Computed values

| Compound | Space group | Functional | Result |
|---|---|---|---|
| RuLaH5 | Immm, orthorhombic | r2SCAN | formation energy -0.5 eV/atom |
| IrRu3Y2Ge4 | P-4m2, tetragonal | r2SCAN | reflectance (450 nm) 38 %; reflectance (550 nm) 46 %; reflectance (633 nm) 44 %; reflectance (650 nm) 45 % |
| Au2SeBr6 | C2/c, monoclinic | r2SCAN+rVV10 | mean Bader basin volume (Au) 27.5 Å³; mean Bader basin volume (Se) 16.2 Å³; mean Bader basin volume (Br) 32.8 Å³ |
| Ga3CuLa2 | P-6m2, hexagonal | r2SCAN | volume 23 Å³/atom |
| RhCoNb | Ima2, orthorhombic | r2SCAN | electrons per atom (filled shells, Nb 4d) 4.2; band centre from the Fermi level (filled shells, Nb 4d) -2.79 eV; electrons per atom (filled shells, Co 3d) 7.7; band centre from the Fermi level (filled shells, Co 3d) -2.52 eV; electrons per atom (filled shells, Rh 4d) 8.2; band centre from the Fermi level (filled shells, Rh 4d) -2.88 eV |
| IrLaBa3O6 | R-3c, rhombohedral | r2SCAN | mean electron effective mass 1.00 m_e |
| LaLiSbH | P4/nmm, tetragonal | r2SCAN shifted to the HSE06 gap | computed onset above band gap 0.73 eV; onset of direct absorption at 10 per μm 1.42 eV; direct absorption at 589 nm 40 per μm; efficiency of an ideal solar cell 0.5 μm thick by direct absorption 5.9 % |
| InSnF6 | Fm-3m | r2SCAN | bulk modulus 87 GPa |
| Pa2NaK3Te6 | C2/m, monoclinic | HSE06 | computed band gap 2.5 eV |
| LaRuSn3 | Pm-3n | r2SCAN | states at Fermi level with spin-orbit coupling 0.51 per eV per atom |
| GdNa3I6 | C2, monoclinic | r2SCAN+rVV10 | computed band gap 2.6 eV |
| C16H15Br3S2 | P-1, triclinic | r2SCAN+rVV10 | mean Bader charge (C) -0.04 e; mean Bader charge (H) 0.01 e; mean Bader charge (S) 0.29 e; mean Bader charge (Br) -0.02 e |